First-principles data

Formula	Space group	Case	Method	Remark	Result	measured
ErNi₂Ge₂	I4/mmm	-	r²SCAN	-	rms Fermi velocity 0.51 ×10⁶ m/s; ω_log 12 meV; ħω̄_2 16 meV; EPC constant λ × second moment of the phonon energy ⟨ω²⟩ 120 meV²; phonon energy at which the cumulative electron-phonon coupling λ(ω) reaches half its total 11 meV; phonon cutoff energy 34 meV	-
zinc hexafluorostannate	R3̄	-	r²SCAN	-	highest infrared-active longitudinal optical mode frequency 637 1/cm	-
MnZrS3	P21/m	at 600 K	r²SCAN	-	a-axis lattice thermal conductivity of a single 100 nm grain 1.1 W/m-K; intragranular κ_lat along the b axis (grain size 100 nm) 2.1 W/m-K; single-grain lattice thermal conductivity κ_l (c axis, 100 nm grain) 1.9 W/m-K	-
bismuth monosulfide	Cm	-	r2SCAN+rVV10	-	nearest-neighbour bond length d(Bi–S) 2.63 Å	-
Ba5V5O14	C2/m	Ba 3d5/2 core level	r2SCAN+U	-	electron binding energy with the valence band edge E_v taken as zero 778.88 eV	-
Ba₃P₂O₂S₆	P3̄m1	-	r2SCAN+rVV10	has imaginary modes	lowest phonon frequency ω_min (imaginary shown as negative) -51 1/cm; phonon cut-off frequency ν_max 1111 1/cm; highest long-wavelength LO phonon frequency ω_LO 1111 1/cm	-
VO2F	Cc	at 300 K	r²SCAN	-	κ-weighted median phonon group velocity for transport along the least conductive direction 2.0 km s⁻¹; τ_median of heat carriers along the axis of smallest κ 1.9 ps	-
rock-salt CaO	Fm-3m	electrons	HSE06 + spin-orbit coupling	-	maximum power factor per unit relaxation time (PF/τ) at room temperature 11 ×10¹⁰ W/(m K² s); maximum power factor per unit relaxation time (PF/τ) at 600 K 31 ×10¹⁰ W/(m K² s); maximum power factor per unit relaxation time (PF/τ) at 900 K 56 ×10¹⁰ W/(m K² s)	-
augelite (Al₂(PO₄)(OH)₃)	-	free holes	r2SCAN + spin-orbit coupling	-	maximum power factor per unit relaxation time (PF/τ) at room temperature 11 ×10¹⁰ W/(m K² s); maximum power factor per unit relaxation time (PF/τ) at 600 K 16 ×10¹⁰ W/(m K² s); maximum power factor per unit relaxation time (PF/τ) at 900 K 19 ×10¹⁰ W/(m K² s)	-
C₆H₁₂O₁₄P₂Zn	P1̄	free holes	r2SCAN + spin-orbit coupling	The holes are so heavy that they may hop rather than move in bands, which the calculation assumes	S (300 K, doping 1e+18 cm⁻³) 726 μV K⁻¹; S (300 K, doping 1e+19 cm⁻³) 528 μV K⁻¹; S (300 K, doping 1e+20 cm⁻³) 331 μV K⁻¹; S (300 K, doping 1e+21 cm⁻³) 144 μV K⁻¹	-
hexagonal tantalum disilicide	-	T/K = 300	r²SCAN	-	median phonon mean free path for heat conduction 160 nm; median group velocity of heat-carrying phonons 3.8 km s⁻¹; median heat-carrier lifetime 35 ps	-
AcHICl	R3m	T/K = 300	r2SCAN+rVV10	-	phonon thermal conductivity (κ_ph) 4.2 W/m-K; lattice thermal conductivity κ_l in the absence of isotopic disorder 4.3 W/m-K; lattice thermal conductivity including grain-boundary scattering (100 nm grains) 2.6 W/m-K; lattice component of thermal diffusivity 3.6 mm²/s; isochoric heat capacity per unit volume 1.16 MJ/(m³ K); specific-heat-weighted anharmonic phonon linewidth in percent of frequency 1.6	-
BaSrNb4O12	P4/mmm	electrons	HSE06 + spin-orbit coupling	-	S (600 K, doping 1e+18 cm⁻³) -649 μV K⁻¹; S (600 K, doping 1e+19 cm⁻³) -452 μV K⁻¹; S (600 K, doping 1e+20 cm⁻³) -263 μV K⁻¹; S (600 K, doping 1e+21 cm⁻³) -104 μV K⁻¹	-
2H-copper scandium oxide	P6₃/mmc	-	r²SCAN	-	Fröhlich α (electrons) 1.48; polaronic binding energy of a conduction electron 102 meV; polaron effective mass m*_p (electron) 1.4 m₀; mean energy of the longitudinal polar phonons 68 meV	-
Bi₂Ge₂O₇	C2/m	free holes	HSE06 + spin-orbit coupling	-	S (300 K, doping 1e+18 cm⁻³) 580 μV K⁻¹; S (300 K, doping 1e+19 cm⁻³) 382 μV K⁻¹; S (300 K, doping 1e+20 cm⁻³) 190 μV K⁻¹; S (300 K, doping 1e+21 cm⁻³) 57 μV K⁻¹	-
β-NaFeO2-type magnesium tin nitride	-	T/K = 300	r²SCAN	-	a-axis lattice thermal conductivity of a single 100 nm grain 12 W/m-K; intragranular κ_lat along the b axis (grain size 100 nm) 12 W/m-K; single-grain lattice thermal conductivity κ_l (c axis, 100 nm grain) 15 W/m-K	-
Mg₄CdS₅	I4̄m2	-	r²SCAN	-	highest infrared-active longitudinal optical mode frequency 422 1/cm	-
CaF2	Fm-3m	-	r²SCAN	-	mean static relative permittivity ε_s 6.9; mean polar phonon frequency 59 meV; average phonon energy ⟨ħω⟩ 33 meV	static permittivity = 6.8 (at 100 kHz)
Pd₃Te₂	Cmcm	-	r²SCAN	-	phonon free energy F_ph(50 K) 18 meV per atom; phonon free energy F_ph(100 K) 11 meV per atom; phonon free energy F_ph(200 K) -19 meV per atom; phonon free energy F_ph(298 K) -60 meV per atom; phonon free energy F_ph(600 K) -230 meV per atom; phonon free energy F_ph(1000 K) -516 meV per atom	-
MgSe₂	Pnnm	-	r²SCAN	-	single-axis rms displacement u_rms (Mg, 298 K) 0.116 Å; single-axis rms displacement u_rms (Se, 298 K) 0.102 Å	-
Y₂B₅	P2₁/c	inner-shell 1s electrons of B atoms, reference: ZrB2, in space group 191	r²SCAN	-	binding energy below the Fermi energy 187.24 eV; XPS chemical shift -0.66 eV; initial-state core-level shift -0.66 eV; final-state screening contribution to the chemical shift -0.01 eV	-
In2Te2S	C2/m	-	r2SCAN and r2SCAN+rVV10	has imaginary modes	high-frequency dielectric constant 6.62; refractive index 2.57; birefringence δ 0.285; reflectivity below the band gap 0.194; optical polarizability 27.0 Å³ per formula unit; highest infrared-active longitudinal optical mode frequency 365 1/cm	-
bismuth nickel oxide	P1̄	T/K = 600	r2SCAN+U	-	phonon frequency below which 50% of the heat is carried for a grain size of 100 nm 50 1/cm; phonon frequency below which 90% of the heat is carried for a grain size of 100 nm 229 1/cm	-
Na₄Mn₂O₅	Fddd	-	r2SCAN+U	without LO-TO splitting	ω_max(Γ) 637 1/cm	-
YAsS₄	P1̄	T/K = 600	r2SCAN+rVV10	-	median phonon mean free path for heat conduction 14 nm; median group velocity of heat-carrying phonons 2.0 km s⁻¹; median heat-carrier lifetime 6.7 ps	-
Sr2CaAl2As4	C2/m	-	r2SCAN+rVV10	without LO-TO splitting	ω_max(Γ) 391 1/cm	-
Ca5Al6O14	Cmc21	-	r²SCAN	signs depend on the cell's orientation	r51^el 0.05 pm/V; r23^el -0.04 pm/V; r42^el -0.04 pm/V; r13^el 0.05 pm/V; r33^el 0.02 pm/V	-
GaTi₄N₃	P6₃/mmc	-	r²SCAN	-	EPC constant λ 0.13; percentage of the electron-phonon coupling constant λ from the three lowest branches 6 %; superconducting transition temperature 0.00 K; superconducting critical temperature T_c (anisotropic calculation) 0.00 K; electronic specific heat coefficient γ including electron-phonon enhancement 3.0 mJ/(K² mol of formula units); total density of states at E_F (spin up + spin down) 0.14 per eV per atom	-
molybdenum(IV) oxide	R3m	T/K = 600	r2SCAN+U+rVV10	-	κ-weighted median phonon group velocity for transport along the most conductive direction 4.3 km s⁻¹; median lifetime of heat-carrying phonons along the direction of highest thermal conductivity 8.7 ps	-
BaCoRuO6	P312	-	r2SCAN+U	without LO-TO splitting	ω_max(Γ) 725 1/cm	-
NiC4N6	P42/mnm	-	r²SCAN	-	mean on-site interatomic force constant (IFC) for Ni 184 N/m; mean on-site interatomic force constant (IFC) for C 950 N/m; mean on-site interatomic force constant (IFC) for N 654 N/m	-
Ag₂GeTe₂S	Cmc2₁	-	r2SCAN+rVV10	may be too low, without LO-TO splitting	phonon cut-off frequency ν_max 330 1/cm	-